4H-SiC in P63mc, Al on C's site, on the hexagonal site of C, net spin 2 μB at charge +1 and 1 μB at charge 0
functional: HSE06
remark: the same atoms are lower as another defect; the spin is unsure; such values missed their lab check
reorganization energy in charge state +1, from the optimized geometry of charge state 0: 0.37 eV
HR factor, q = +1, starting at the q = 0 geometry: 5.8
ħΩ (charge +1, +1/0 configuration coordinate): 56 meV
reorganization energy in charge state 0, from the optimized geometry of charge state +1: 0.38 eV
HR factor, q = 0, starting at the q = +1 geometry: 5.7
ħΩ (charge 0, +1/0 configuration coordinate): 59 meV

ordered Hf0.5Zr0.5O2 in Pc, monoclinic, vacancy-gallium pair (VO–GaHf), on the O site with 2 Hf + 1 Zr neighbours at a mean 2.11 Å, net spin 1 μB at charge 0 and 0 μB at charge -1
functional: r²SCAN
remark: one charge is never the lowest (negative U); such values missed their lab check
reorganization energy in charge state 0, from the optimized geometry of charge state -1: 1.60 eV
reorganization energy in charge state -1, from the optimized geometry of charge state 0: 1.48 eV